transition-state theory on r²SCAN+rVV10 predicts that (tert-butylimido)tris(dimethylamido)tantalum adsorbed on pristine Ru(0001) (1.01 nm² cell, gas at 10 Pa) (remark: crowded by its periodic images) has a common logarithm of the fraction of sites occupied by the intact molecule at equilibrium at 250 °C, disregarding reactions of 0.0.
r²SCAN ΔSCF predicts that an O atom (of a hydroxyl; neighbours Zn at 1.91 Å (which has 4 O), Ga at 1.98 Å (5 O), Zn at 2.46 Å (5 O); H at 0.995 Å; 1.0 Å from the defect) at interstitial H (charge -1; as a hydroxyl; nearest metals Zn at 2.3 Å, Zn at 2.4 Å, Ga at 2.7 Å, Zn at 2.7 Å and Ga at 2.7 Å) in non-crystalline In–Ga–Zn oxide with [In]:[Ga]:[Zn] = 2:2:1 (remark: a learned potential made the glass; the structure isn't a minimum in HSE06; metals trap two of the electrons, and in HSE06 such forms are almost never as stable as charge +1; without the cell's charged background, about 0.2 eV higher per unit of positive charge) has a XPS chemical shift ΔE$_{b}$ of the O 1s level relative to its mean in the defect-free film of 0.55 eV.